formula	system	functional	remark	segregation energy of Lu from the film's middle, negative if favorable [eV per Lu]
a free-standing (100) film of 6 cation layers cut from polar orthorhombic (Pca21) ZrO2	polar axis c, 1×2 cell, bare, doped with 2 Lu for Zr and 1 O vacancy per 51 Å² cell, dopants in the second cation layer	LDA on r2SCAN+rVV10 geometries	the same calculation in r2SCAN+rVV10 missed its lab check; the doped film is only metastable; the doped film is only metastable with the dopants in the middle; includes a rearrangement of a face with the dopants in the middle	-0.122